According to r²SCAN with HSE06 band edges, fluorine replacing selenium in Ga2GeSe (I-42d) (remark: further charges may be stable) has a (+/-) level relative to the valence band maximum of 0.56 eV and a (+/-) level's depth below the conduction band minimum of 0.64 eV.

At the DFT-HSE06 level, the 4H-ZnS (10-10) surface (terminated by half a layer of Zn2S2, with ZnS beneath, from the bulk band edges) shows an ionization energy of 6.88 eV. As measured, ZnS (phase not stated) has an ionisation energy of 7.5 eV.

At the DFT-r2SCAN level, migration of the gallium interstitial in ZnO (+3 charge state) (remark: In r2SCAN a form with the displaced host atom further from the guest, or the host further rearranged, lies up to 0.3 eV below the lowest compact form; this method missed its lab check) shows an Em in the (0 0 1) plane of 1.34 eV.

At the DFT-HSE06 level, ScOI (C2/m) shows a theoretical single-layer band gap of 3.12 eV.

According to DFT-r2SCAN, the YbNi2Ge2 (001) surface (I4/mmm) (terminated by half a layer of Yb, with Ge beneath) has a γ_surf of 1.42 J m⁻².

At the DFT-r2SCAN level, the NiAs-type PdSb (10-11) surface (terminated by half a layer of Pd, with Sb beneath) shows a γ_surf of 0.78 J m⁻².

According to DFT-HSE06, iron at an interstitial site adjacent to substitutional gallium in Si has a binding energy for Fermi level at the valence band maximum (energy cost of separating the pair) of 0.81 eV, a binding energy for Fermi level in the middle of the gap (energy cost of separating the pair) of 0.58 eV, a binding energy for Fermi level at the conduction band minimum (energy cost of separating the pair) of 0.17 eV and a binding energy for neutral pair from neutral constituents (energy cost of separating the pair) of 1.31 eV.

At the DFT-r2SCAN level, a disordered solid solution of CuW0.75Mo0.25O4 (P-1) shows an average volume per atom of 11.1 Å³/atom.